compound & symmetry & system & method & remark & result & experiment \\
\hline
MgCuAs & P4/nmm & Be substituting for Cu, 1 in 8 & PBE & - & substitution energy E$_{sub}$ 0.9 eV & - \\
BiSbSeTe$_{2}$ & P2$_{1}$/m & free-standing 2D crystal, 2 monolayers & PBE+D3 & - & ionization potential 5.0 eV & - \\
ordered CdS$_{0.2}$Se$_{0.8}$ & R3m & - & PBE & - & formation energy from the elements -0.6 eV atom⁻¹ & - \\
Ta & - & (110) film, about 14 Å thick, with W for the outermost Ta & PBEsol & - & average nearest-neighbor distance 2.719 Å; distance between the outermost atomic planes 11.21 Å; distance from a substituent to the closest unsubstituted atom of the slab 2.670 Å & - \\
LaCuOS & P4/nmm & (100) surface, 8.0 Å thick layer & PBE & - & average nearest-neighbor distance 2.276 Å; slab thickness between the outermost nuclei 6.183 Å; minimum distance between any two atoms 2.252 Å & - \\
Re & P6$_{3}$/mmc & (0001) surface, 6.7 Å thick layer & WC & - & calculated electronic band gap 0.0 eV & bulk Re (phase not stated): band gap 0 eV (a metal, no gap) \\
A-type Y$_{2}$O$_{3}$ & - & - & LDA & doubtful: it includes the strain energy of another functional's geometry & formation energy from the elements -3.9 eV atom⁻¹ & Y2O3 (Ia-3): formation enthalpy -1900 kJ/mol (298 K) \\
TaNbW2O8 & Cmm2 & - & WC & doubtful: it includes the strain energy of another functional's geometry & ΔH$_{mix}$ relative to NbWO$_{4}$ (P-421m) and TaWO$_{4}$ (P-421m) -1.276 meV atom⁻¹ & - \\
K$_{4}$CdP$_{2}$ & R-3m & neutral potassium vacancy defect (10-fold site), simulation box of 28 atoms & r2SCAN & - & total magnetic moment per cell 0.999 μB; largest atomic spin magnetic moment 0.074 μB & - \\
VMoCo2Si2 & Pmn21 & (100) surface, 3.5 Å film & MACE-MPA-0 (machine-learned potential) & - & surface energy σ 2.4 J/m^2 & - \\
MgV$_{2}$O$_{6}$ & C2/m & (110) surface, 12.7 Å thick layer & PBE0 & - & calculated minimum direct band gap 4.804 eV & - \\
ordered Sn$_{0.5}$Ge$_{0.25}$Si$_{0.25}$O$_{2}$ & P2 & - & HSE06 & - & calculated width of the largest electronic gap close to E$_{F}$ 3.900 eV; calculated highest occupied to lowest unoccupied eigenvalue gap 3.900 eV & - \\